Simulation summary

* EtCp(ads) + O(ads) → cyclo[C(CHCH3)CHCHCHCH](ads) + OH(ads) on Ru(0001): optB88-vdW//rev-vdW-DF2 (remark: the same calculation in rev-vdW-DF2 missed its lab check) barrier height from the separately adsorbed reactants 1.32 eV
* Co(CO)2(NO)* → Co(CO)2* + NO* on Co/Si-terminated CoSi(100): harmonic transition-state theory on rev-vdW-DF2 (remark: this method missed its lab check on barriers; no saddle was found on the path) log10 of the forward rate constant in s⁻¹ at 200 °C 11.1, log10 of the forward rate constant in s⁻¹ at 300 °C 11.7, log10 of the forward rate constant in s⁻¹ at 400 °C 12.1, 300 °C reverse rate constant per site at unit coverages, log10(k/s⁻¹) 10.8
* diamond cubic Si (Fd-3m), interstitial Ti, charge +1, spin 3/2, about Td symmetry, nucleus: Ti with 10 Si at 2.47 to 2.77 Å, part of the defect and with the most spin: DD-PBE0 on HSE06 geometries (remark: transition-metal guests' couplings missed their lab check; much of the isotropic part may be the PAW potential's error; the orbital term is left out, and may be large) ⁴⁷Ti isotropic hyperfine coupling constant 10.8 MHz
* diplatinum silicide (Pt2Si) (I4/mmm), carbon displaced off-center from the silicon lattice site: DFT (r2SCAN) Ω_rel (supercell size: 216 sites) -2.9 Å³, nearest defect atom–Pt distance 1.99 Å, off-center displacement of the C defect atom 0.75 Å, Bader charge on the C point-defect atom -0.37 e